formula; system; theory; remark; result
pristine TiN(100); "reaction RuCp2 → C10H9Ru* + H* (by C-H scission, with the H going to the surface's N; RuCp2 = bis(cyclopentadienyl)ruthenium) at a full inhibitor layer of trimethoxy(propyl)silane (bound by Si(nPr)(OMe)3 → SiC5H13O2* + CH3O*; 1.7 per nm²), surface cell area 1.78 nm²"; r2SCAN+rVV10; not checked against measurements; "transition-state energy (relative to the separated reactants) 1.55 eV; activation barrier (from the adsorbed state) 2.04 eV; shift of the transition-state energy by the inhibitor (inhibited less uninhibited surface, each at its best site) 1.32 eV; reaction energy (from the separated reactants to the adsorbed products) 1.28 eV"
amorphous HfO2 surface bearing 6.7 OH groups per nm²; "reaction [C2H3O2]* + Hf(MeCp)2Me2 → Me* + [C2H3O2]Hf(MeCp)2Me* (Hf(MeCp)2Me2 = dimethylbis(methylcyclopentadienyl)hafnium) at a full inhibitor layer of acetic acid (bound by AcOH + OH* → C2H3O2* + H2O; 6.7 per nm²), surface cell area 1.19 nm²"; HSE06-D3(BJ)//r2SCAN+rVV10; "not checked against measurements; from a constrained structure, not a true saddle; one patch of a glass that a learned potential made"; "transition-state energy (relative to the separated reactants) 1.26 eV; activation barrier (from the adsorbed state) 2.13 eV"